Computed values

Within Boltzmann equation in PET-OMat, on a structure that the potential relaxed and DFT didn't, CuMnNiO₄ [P4₃22] (temperature: 300, grain: 20) (remark: without scattering by spins) is found to have a lattice thermal conductivity along the b axis at room temperature from the Boltzmann transport equation with a machine-learning potential of 7.48 W/m-K, a lattice thermal conductivity along [001] at room temperature obtained by solving the BTE with MLIP force constants of 8.20 W/m-K and an average lattice thermal conductivity at room temperature for a grain size of 20 nm (BTE, machine-learning potential) of 3.04 W/m-K. Within Boltzmann equation in PET-OMat, on a structure that the potential relaxed and DFT didn't, CaCo₂F₆ [P3̄1m] (temperature: 300) (remark: without scattering by spins) is found to have a lattice thermal conductivity along the b axis at room temperature from the Boltzmann transport equation with a machine-learning potential of 5.97 W/m-K and a lattice thermal conductivity along [001] at room temperature obtained by solving the BTE with MLIP force constants of 4.11 W/m-K. NiRhTeO6 [P42nm] (temperature: 300) was studied in Boltzmann equation in PET-OMat, on a structure that the potential relaxed and DFT didn't (remark: without scattering by spins), where its lattice thermal conductivity along the b axis at room temperature from the Boltzmann transport equation with a machine-learning potential equals 17.12 W/m-K and its lattice thermal conductivity along [001] at room temperature obtained by solving the BTE with MLIP force constants equals 22.38 W/m-K. Within Boltzmann equation in PET-OMat, on a structure that the potential relaxed and DFT didn't, Ca2VO3 [P-3m1] (temperature: 300) (remark: without scattering by spins) is found to have a lattice thermal conductivity along the b axis at room temperature from the Boltzmann transport equation with a machine-learning potential of 23.07 W/m-K and a lattice thermal conductivity along [001] at room temperature obtained by solving the BTE with MLIP force constants of 21.80 W/m-K. Within Boltzmann equation in PET-OMat, on a structure that the potential relaxed and DFT didn't, Cu₂NiO₆Te [Ibca] (temperature: 300) (remark: without scattering by spins) is found to have a lattice thermal conductivity along the b axis at room temperature from the Boltzmann transport equation with a machine-learning potential of 2.11 W/m-K and a lattice thermal conductivity along [001] at room temperature obtained by solving the BTE with MLIP force constants of 1.78 W/m-K. Sn₅Te₆ [C2/m] (temperature: 300) was studied in Boltzmann equation in PET-MAD, on a structure that the potential relaxed and DFT didn't (remark: without scattering by electrons; metallic, and in good metals electrons carry most of the heat; the lattice part leaves out scattering by electrons, so may be too high), where its lattice thermal conductivity along the b axis at room temperature from the Boltzmann transport equation with a machine-learning potential equals 1.09 W/m-K and its lattice thermal conductivity along [001] at room temperature obtained by solving the BTE with MLIP force constants equals 1.43 W/m-K. CaO₂V [R3̄m] (temperature: 300) was studied in Boltzmann equation in PET-OMat, on a structure that the potential relaxed and DFT didn't (remark: without scattering by spins), where its lattice thermal conductivity along the b axis at room temperature from the Boltzmann transport equation with a machine-learning potential equals 23.18 W/m-K and its lattice thermal conductivity along [001] at room temperature obtained by solving the BTE with MLIP force constants equals 17.86 W/m-K. Within Boltzmann equation in PET-OMat, on a structure that the potential relaxed and DFT didn't, MoO₆V₃ [R3] (temperature: 300) (remark: without scattering by spins) is found to have a lattice thermal conductivity along the b axis at room temperature from the Boltzmann transport equation with a machine-learning potential of 12.82 W/m-K and a lattice thermal conductivity along [001] at room temperature obtained by solving the BTE with MLIP force constants of 12.79 W/m-K. Within Boltzmann equation in PET-OMat, on a structure that the potential relaxed and DFT didn't, MnTaO4 [P-1] (temperature: 300, grain: 20) (remark: without scattering by spins) is found to have a lattice thermal conductivity along the b axis at room temperature from the Boltzmann transport equation with a machine-learning potential of 8.80 W/m-K, a lattice thermal conductivity along [001] at room temperature obtained by solving the BTE with MLIP force constants of 5.31 W/m-K and an average lattice thermal conductivity at room temperature for a grain size of 20 nm (BTE, machine-learning potential) of 3.16 W/m-K. Ge₂Te₃ [P3̄1m] (temperature: 300) was studied in Boltzmann equation in PET-MAD, on a structure that the potential relaxed and DFT didn't (remark: without scattering by electrons), where its lattice thermal conductivity along the b axis at room temperature from the Boltzmann transport equation with a machine-learning potential equals 2.86 W/m-K and its lattice thermal conductivity along [001] at room temperature obtained by solving the BTE with MLIP force constants equals 0.80 W/m-K. AlVO3 [R-3] (temperature: 300) was studied in Boltzmann equation in PET-OMat, on a structure that the potential relaxed and DFT didn't (remark: without scattering by spins), where its lattice thermal conductivity along the b axis at room temperature from the Boltzmann transport equation with a machine-learning potential equals 16.12 W/m-K and its lattice thermal conductivity along [001] at room temperature obtained by solving the BTE with MLIP force constants equals 19.18 W/m-K. orthorhombic CrO₄V (temperature: 300) was studied in Boltzmann equation in PET-OMat, on a structure that the potential relaxed and DFT didn't (remark: without scattering by spins), where its lattice thermal conductivity along the b axis at room temperature from the Boltzmann transport equation with a machine-learning potential equals 20.53 W/m-K and its lattice thermal conductivity along [001] at room temperature obtained by solving the BTE with MLIP force constants equals 22.71 W/m-K.